Computed values

At the HSE06 level, hcp elemental iron (+1.2% shear deformation between [11-20] and [1-100]) shows a density of states within about 0.2 eV of the Fermi energy of 0.815 states/eV per atom, an avg. Fermi velocity v_F of 5.180 10⁵ m/s, a ΔE vs. the undeformed cell of 1.092 meV atom⁻¹ and a shear stress of 2.924 GPa.

According to PBEsol, MoMnCo6 (P-6m2) (remark: doubtful) has a density of states within about 0.2 eV of the Fermi energy of 1.058 states/eV per atom, a degree of spin polarisation around E_F of -34.86 % and a largest single-site spin moment (m_max) of 2.102 μ_B.

At the PBEsol level, IrMoO6Ru (P3m1, No. 156) (-1.2% (0001) biaxial strain) shows a density of states within about 0.2 eV of the Fermi energy of 0.352 states/eV per atom, a degree of spin polarisation around E_F of -11.93 %, a largest single-site spin moment (m_max) of 1.081 μ_B, a ΔE vs. the undeformed cell of 4.893 meV atom⁻¹ and an average in-plane stress (σ_xx + σ_yy)/2 (tensile > 0) of -5.978 GPa.

According to PBEsol, Sr2TaO4 (I4/mmm) (+3% uniaxial strain along [100]) has a density of states within about 0.2 eV of the Fermi energy of 0.345 states/eV per atom, a ΔE vs. the undeformed cell of 9.833 meV atom⁻¹ and a uniaxial stress (tension positive) of 7.206 GPa.

According to r²SCAN, GaHg2Pt2 (P4/mbm, No. 127) has a density of states within about 0.2 eV of the Fermi energy of 0.351 states/eV per atom and a relative energy vs. the Immm polymorph of 61.43 meV atom⁻¹.

According to r²SCAN, CrN3VZr (P3m1, No. 156) has a density of states within about 0.2 eV of the Fermi energy of 0.383 states/eV per atom, a degree of spin polarisation around E_F of 4.30 % and a largest single-site spin moment (m_max) of 2.353 μ_B.

At the MS0 level, InPt2U (Fm-3m, No. 225) (remark: not the ground state) shows a density of states within about 0.2 eV of the Fermi energy of 1.326 states/eV per atom, an avg. Fermi velocity v_F of 2.895 10⁵ m/s, a degree of spin polarisation around E_F of 54.36 % and a largest single-site spin moment (m_max) of 1.654 μ_B.

According to TASK, Sb3Se4 (R-3m, No. 166) has a density of states within about 0.2 eV of the Fermi energy of 0.382 states/eV per atom.

According to mBEEF, FeMn (Pmma, No. 51) has a density of states within about 0.2 eV of the Fermi energy of 1.149 states/eV per atom and an avg. Fermi velocity v_F of 3.102 10⁵ m/s.

At the OFR2 level, CSScY (P63mc, No. 186) shows a density of states within about 0.2 eV of the Fermi energy of 0.032 states/eV per atom.

At the LDA level, As2BIn2Sb (Imm2, No. 44) (-1% [100] uniaxial strain) shows a density of states within about 0.2 eV of the Fermi energy of 0.130 states/eV per atom.

At the PBEsol level, Co4MoPt (F-43m, No. 216) (+1% (001) biaxial strain) shows a density of states within about 0.2 eV of the Fermi energy of 1.591 states/eV per atom, a degree of spin polarisation around E_F of -56.99 %, a largest single-site spin moment (m_max) of 0.836 μ_B, a MAE (positive for easy axis) of -0.011 meV atom⁻¹, a K_u of -0.147 MJ/m³ and a local orbital moment on the most magnetic species of 0.038 μ_B.

According to PBEsol, body-centered cubic columbium has a density of states within about 0.2 eV of the Fermi energy of 1.528 states/eV per atom and an avg. Fermi velocity v_F of 5.614 10⁵ m/s.

According to LDA, a sheet of HfZrTaS6 (+1.2% biaxial strain in its plane) has a density of states within about 0.2 eV of the Fermi energy of 0.389 states/eV per atom.

At the r²SCAN level, Hf3Sb2 (R-3m, No. 166) shows a density of states within about 0.2 eV of the Fermi energy of 0.712 states/eV per atom.

According to r²SCAN, Hf3SSeTe4 (P3m1, No. 156) has a density of states within about 0.2 eV of the Fermi energy of 0.151 states/eV per atom.

According to LDA, 1T-tantalum disulphide (P-3m1, No. 164) (-2.25% [11-20] uniaxial strain) has a density of states within about 0.2 eV of the Fermi energy of 0.462 states/eV per atom and an avg. Fermi velocity v_F of 5.709 10⁵ m/s.

At the MS-PBEl level, B2Nb4SeSn (P-6m2, No. 187) shows a density of states within about 0.2 eV of the Fermi energy of 0.365 states/eV per atom.

According to BEEF-vdW, Co4Ni (Immm, No. 71) (-1.6% (100) biaxial strain) has a density of states within about 0.2 eV of the Fermi energy of 1.132 states/eV per atom, a degree of spin polarisation around E_F of -75.44 %, a largest single-site spin moment (m_max) of 1.700 μ_B, a ΔE vs. the undeformed cell of 7.115 meV atom⁻¹ and an average in-plane stress (σ_xx + σ_yy)/2 (tensile > 0) of -6.568 GPa.

According to r²SCAN, Ge3Y (Cmcm, No. 63) (at a pressure of 6 GPa) has a density of states within about 0.2 eV of the Fermi energy of 0.272 states/eV per atom.

According to PBEsol, AlIn3P4 (R-3m, No. 166) (remark: doubtful) has a density of states within about 0.2 eV of the Fermi energy of 0.468 states/eV per atom.

According to r²SCAN-L, trizinc diantimonide (C2/m, No. 12) has a density of states within about 0.2 eV of the Fermi energy of 0.032 states/eV per atom.

At the PBEsol level, Nb3Ru5Ti2 (P4/mmm, No. 123) shows a density of states within about 0.2 eV of the Fermi energy of 0.913 states/eV per atom.

According to LDA, Fe2Sn (P-3m1, No. 164) has a density of states within about 0.2 eV of the Fermi energy of 0.839 states/eV per atom, an avg. Fermi velocity v_F of 3.410 10⁵ m/s, a degree of spin polarisation around E_F of -35.20 % and a largest single-site spin moment (m_max) of 2.011 μ_B.

According to SOGGA11, Mg5Y3 (I4/mmm) (on the lattice of Mg5Sc3) has a density of states within about 0.2 eV of the Fermi energy of 0.762 states/eV per atom.

At the PBEsol level, IrNiSr (Imma, No. 74) (-1.6% [100] uniaxial strain) shows a density of states within about 0.2 eV of the Fermi energy of 0.671 states/eV per atom, a ΔE vs. the undeformed cell of 2.150 meV atom⁻¹ and a uniaxial stress (tension positive) of -2.823 GPa.

According to SCAN, Al5CoMn4 (P4/mmm, No. 123) has a density of states within about 0.2 eV of the Fermi energy of 0.443 states/eV per atom, a degree of spin polarisation around E_F of -36.71 % and a largest single-site spin moment (m_max) of 2.798 μ_B.

According to PBEsol, Au4InY (Cmmm, No. 65) (constrained to the YZn4In lattice) has a density of states within about 0.2 eV of the Fermi energy of 0.486 states/eV per atom.

At the r²SCAN+D4 level, Al3S4 (C2/m, No. 12) shows a density of states within about 0.2 eV of the Fermi energy of 0.160 states/eV per atom.

At the PBEsol level, Cu8Si (I4/mmm, No. 139) (remark: doubtful: the k-mesh, or the interpolation on it, may be too coarse) shows a density of states within about 0.2 eV of the Fermi energy of 0.267 states/eV per atom.

According to MS1, AlTiW6 (R-3m, No. 166) has a density of states within about 0.2 eV of the Fermi energy of 0.721 states/eV per atom.

According to TPSS, Mo (Im-3m) (-1.5% biaxial strain in the (111) plane) has a density of states within about 0.2 eV of the Fermi energy of 0.600 states/eV per atom and an avg. Fermi velocity v_F of 8.079 10⁵ m/s.